Task: estimate the SCAN result for Ag substituting for Ir in C15 YIr2 in Fd-3m (1 in 16).
Answer: density of states within about 0.4 eV of the Fermi level 0.670 states/eV per atom

Q: What does DFT-PBE give for ordered Sn0.25Ge0.75 in Pmn2_1?
A: The density of states within about 0.4 eV of the Fermi level is 0.078 states/eV per atom.

Q: What does DFT-PBEsol give for Li2CdPd in Fm-3m?
A: The density of states within about 0.4 eV of the Fermi level is 0.322 states/eV per atom.

Task: estimate the DFT-PBEsol result for zinc tin arsenide in R3m.
Answer: density of states within about 0.4 eV of the Fermi level 0.097 states/eV per atom

Task: estimate the DFT-r2SCAN result for Zr2CSn MAX phase in P63/mmc.
Answer: density of states within about 0.4 eV of the Fermi level 0.374 states/eV per atom

Task: estimate the DFT-PBEsol result for Sb substituting for Si in pyrite-type SiP2 in Pa-3 (1 in 8).
Answer: density of states within about 0.4 eV of the Fermi level 0.144 states/eV per atom

Q: What does DFT-PBE give for Pb2TiTaO6 in P4/mmm?
A: The density of states within about 0.4 eV of the Fermi level is 0.297 states/eV per atom.

Q: What does r2SCAN+rVV10 give for Ta2NbSi6 in C222?
A: The density of states within about 0.4 eV of the Fermi level is 0.295 states/eV per atom.

Task: estimate the DFT-PBE result for a neutral C monovacancy in Re2C in P6_3/mmc (supercell of 24 atoms).
Answer: density of states within about 0.4 eV of the Fermi level 0.388 states/eV per atom

Task: estimate the AM05 result for a W atom occupying a Ta lattice site in TaNb3C3 in R3m (1 out of 4).
Answer: density of states within about 0.4 eV of the Fermi level 0.391 states/eV per atom

Q: What does DFT-r2SCAN give for Zr substituting for Hf in HfTiH4 in R-3m (25% Zr)?
A: The density of states within about 0.4 eV of the Fermi level is 0.362 states/eV per atom.

Q: What does DFT-PBEsol give for a Ta atom occupying a Nb lattice site (site 5 of 5) in TiNb7N8 in Pmm2 (7.14% Ta doping)?
A: The density of states within about 0.4 eV of the Fermi level is 0.273 states/eV per atom.

Q: What does DFT-PBEsol give for a neutral Zr monovacancy in ordered Hf0.5Zr0.5As2 in Pmn2_1 (supercell of 24 atoms)?
A: The density of states within about 0.4 eV of the Fermi level is 0.319 states/eV per atom.

Task: estimate the MS2 result for trimolybdenum silicide in Fm-3m.
Answer: density of states within about 0.4 eV of the Fermi level 0.701 states/eV per atom

Q: What does DFT-PBEsol give for a Ge atom occupying a Si lattice site in Mo6AlSi in Pm-3 (1 out of 4)?
A: The density of states within about 0.4 eV of the Fermi level is 0.484 states/eV per atom.

Q: What does DFT (LDA) give for a Se atom occupying a S lattice site in zirconium carbosulfide MAX phase (1 out of 8)?
A: The density of states within about 0.4 eV of the Fermi level is 0.237 states/eV per atom.

Task: estimate the DFT (LDA) result for Zr3Ti11MoN15 in Cm.
Answer: density of states within about 0.4 eV of the Fermi level 0.408 states/eV per atom

Q: What does BLYP give for ordered Hf0.5Ti0.5N in P4/mmm?
A: The density of states within about 0.4 eV of the Fermi level is 0.400 states/eV per atom.

Task: estimate the DFT-PBEsol result for an Ag atom occupying a Pd lattice site in orthorhombic palladium monosilicide (1 out of 16).
Answer: density of states within about 0.4 eV of the Fermi level 0.289 states/eV per atom

Task: estimate the DFT-PBEsol result for Ti3AlC in Pm-3m.
Answer: density of states within about 0.4 eV of the Fermi level 0.641 states/eV per atom

Q: What does DFT-PBEsol give for an O atom occupying a N lattice site (site 3 of 3) in ordered Hf0.4Zr0.6N in R-3m (20% O doping)?
A: The density of states within about 0.4 eV of the Fermi level is 0.332 states/eV per atom.

Q: What does DFT-PBEsol give for In3AlN3Sb in Pmm2?
A: The density of states within about 0.4 eV of the Fermi level is 0.148 states/eV per atom.

Task: estimate the r2SCAN+rVV10 result for a neutral Th monovacancy in ThNi2 in Fd-3m (supercell of 24 atoms).
Answer: density of states within about 0.4 eV of the Fermi level 0.703 states/eV per atom

Task: estimate the DFT-PBE result for a neutral C vacancy (site 1 of 3) in Hf2Ta3C5 in C2/m (30-atom cell).
Answer: density of states within about 0.4 eV of the Fermi level 0.274 states/eV per atom